First-principles data

Au3Bi5Sb (P31m) by r²SCAN => density of states within about 0.4 eV of the Fermi level 0.480 states/eV per atom
PdNb<sub>2</sub>S<sub>2</sub>Se<sub>4</sub> (C2/m), neutral S<sub>Se</sub> (next to 2 Nb and 1 Pd), 27 atoms per supercell by rVV10 => density of states within about 0.4 eV of the Fermi level 0.223 states/eV per atom
La3Rh18GaSi11 (C2) by r²SCAN => density of states within about 0.4 eV of the Fermi level 0.351 states/eV per atom
Y-Co-Ga compound YCoGa (P31m), Al<sub>Ga</sub>, 1 out of 9 by GGA-PBEsol (remark: doubtful: the cells may differ in a second way, such as a distortion that only some of them made, so their differences needn't come from the stated change) => density of states within about 0.4 eV of the Fermi level 0.804 states/eV per atom
Ca3Cu4Si2 (C2/m), neutral Si-on-Cu antisite (next to 2 Cu and 1 Si), 27-atom cell by GGA-PBEsol => density of states within about 0.4 eV of the Fermi level 0.435 states/eV per atom
Si<sub>3</sub>C (P-1), Mg<sub>Si</sub> (site 5 of 6), 1 out of 24 by HSE06 => density of states within about 0.4 eV of the Fermi level 0.096 states/eV per atom
Sr-Zn-In-Al compound Sr<sub>2</sub>Zn<sub>4</sub>InAl<sub>3</sub> (C222), Ga<sub>Zn</sub> (site 2 of 3), 1 out of 12 by GGA-PBEsol => density of states within about 0.4 eV of the Fermi level 0.355 states/eV per atom
pyrite iridium oxide by LDA => density of states within about 0.4 eV of the Fermi level 0.617 states/eV per atom
barium gold germanide (Ba<sub>4</sub>Au<sub>5</sub>Ge<sub>3</sub>) (Cm), neutral V<sub>Au</sub> (next to 3 Ge), 36 atoms per supercell by WC => density of states within about 0.4 eV of the Fermi level 0.426 states/eV per atom
Hf-Mn-Pt compound HfMn<sub>2</sub>Pt<sub>9</sub> (P4/mmm) by r²SCAN => density of states within about 0.4 eV of the Fermi level 0.636 states/eV per atom, spin polarisation near the Fermi level 18.63 %, largest spin moment on one atom 4.173 μB
Ti<sub>2</sub>Cr<sub>2</sub>CN<sub>3</sub> (R-3m) by r²SCAN => density of states within about 0.4 eV of the Fermi level 0.489 states/eV per atom, spin polarisation near the Fermi level 39.36 %, largest spin moment on one atom 2.371 μB
Sc4As3Se (Pm-3m), P substituting for Se, 1 in 4 by SG4 => density of states within about 0.4 eV of the Fermi level 0.238 states/eV per atom
CdSn2Te3 (I4/mmm), Bi substituting for Sn, 1 in 10 by LDA => density of states within about 0.4 eV of the Fermi level 0.211 states/eV per atom
Ti-Ru-Al compound TiRu<sub>6</sub>Al<sub>5</sub> (I4/mmm), neutral Al<sub>Ru</sub> (next to 6 Al and 2 Ti), 24 atoms per supercell by N12 (remark: doubtful) => density of states within about 0.4 eV of the Fermi level 0.529 states/eV per atom
Fe-Al compound Fe<sub>8</sub>Al (I4/mmm), neutral Al<sub>Fe</sub> (next to 2 Al and 12 Fe), 27 atoms per supercell by GGA-PBEsol => density of states within about 0.4 eV of the Fermi level 0.903 states/eV per atom, spin polarisation near the Fermi level 15.92 %, largest spin moment on one atom 2.180 μB
lanthanum yttrium rhodium germanide (LaYRh<sub>2</sub>Ge<sub>4</sub>) (C2/m), neutral Ge<sub>i</sub>, 32 atoms per supercell by r²SCAN => density of states within about 0.4 eV of the Fermi level 0.323 states/eV per atom